{"compound": "(110) ZnF2", "system": "reaction Zn* + 2 F* + CH3COOH(g) → Zn vacancy + ZnF(CH3COO)(g) + HF(g) at a top Zn atom (originally bonded to 5 F), 1.65 nm² cell", "method": "r2SCAN+rVV10", "remark": "this method missed its lab check on which materials etch", "overall energy of reaction per atom etched [eV]": 3.81}
{"compound": "wurtzite aluminium nitride", "system": "Fe at the Al position, charge +1, spin 2, about C3v symmetry, nucleus: Al with 4 N at 1.89 Å, 5.01 Å from the atom with the most spin", "method": "r2SCAN on HSE06 geometries", "remark": "the isotropic part lacks core polarization", "isotropic component of the aluminum-27 hyperfine interaction [MHz]": -0.52, "²⁷Al anisotropic hyperfine constant b (A∥ = a + 2b) [MHz]": 0.12}
{"compound": "erbium-doped ZrO2 in the polar Pca2_1 phase, Er on 6.25% of cation sites with compensating V_O on 1.56% of O sites", "system": "clamped to the polar phase's (111) plane at -2% biaxial strain, in its own lowest orientation, one quasi-random Zr30Er2O63 cell", "method": "DFT (r2SCAN)", "remark": "not checked against measurements", "smallest of the three pseudocubic lattice parameters [Å]": 5.063, "length of the middle pseudocubic axis [Å]": 5.095, "largest of the three pseudocubic cell lengths [Å]": 5.245}
{"compound": "(0001) surface of α-quartz SiO2, originally bare and siloxane-terminated, then dosed with 7.0 HF per nm²", "system": "recoil ejection of H2O from the surface, kick along the outward normal to the group H2O as a whole, which has no covalent bonds to the surface and whose O lies 0.60 Å below the highest atom, 1.44 nm² cell at 0 K, one trajectory after a recoil of 0.8502 eV", "method": "r2SCAN molecular dynamics", "remark": "may be off, as the trajectory didn't conserve energy well", "largest slab-atom displacement at the moment the ejected H2O comes clear [Å]": 0.36}
{"compound": "amorphous ternary oxide containing indium and gallium in a mole ratio of 1 to 1", "system": "O atom (bonded to 1 In and 2 Ga; 2.75 Å from the defect) at interstitial H (charge -1; as H on metal; nearest metals Ga at 1.5 Å, Ga at 2.6 Å, Ga at 2.9 Å, In at 2.9 Å and Ga at 3.0 Å)", "method": "DFT (r2SCAN)", "remark": "such values missed their lab check; a learned potential made the glass; usually not the lowest form at this charge; includes a lasting rearrangement of the glass", "¹⁷O quadrupole coupling constant (C_Q) [MHz]": 6.09, "η (EFG)": 0.29}
{"compound": "baddeleyite (zirconium(IV) oxide)", "system": "Sr at the Zr position adjacent to an interstitial H atom, in its lowest form at each charge", "method": "DFT (r2SCAN)", "remark": "the pair may not be bound; not checked against measurements", "lowest eigenvalue of the elastic dipole tensor in charge state -3, with the Fermi level at the VBM (positive for lattice expansion) [eV]": 15.6, "middle of the three eigenvalues of the elastic dipole P, charge state q = -3, Fermi level pinned at the VBM, P > 0 for expansion [eV]": 17.3, "largest elastic dipole eigenvalue at charge -3, Fermi energy at the valence-band maximum (positive if the lattice expands) [eV]": 28.7}
{"compound": "magnesium monoxide", "space_group": "Fm-3m", "system": "Al at the Mg position adjacent to an interstitial H atom, charge +1, spin 1/2, about Cs symmetry, nucleus: Al with 6 O at 1.89 to 1.99 Å, part of the defect, 3.5 Å from the atom with the most spin", "method": "PBEsol on HSE06 geometries", "remark": "this charge is never the stable one; the isotropic part lacks core polarization", "isotropic component of the aluminum-27 hyperfine interaction [MHz]": 14.9, "²⁷Al anisotropic hyperfine constant b (A∥ = a + 2b) [MHz]": 1.13}
{"compound": "reaction RuCp2* → Ru(Cp)* + (Cp)* on Al/Ru-terminated RuAl(110)", "method": "optB88-vdW//rev-vdW-DF2", "remark": "this method puts whole depositions too far uphill", "ΔE_rxn (species adsorbed separately) [eV]": -1.86}